DFT results

scheelite-type GdLiF₄ | DFT-PBE | V/N: 12.8 A^3/atom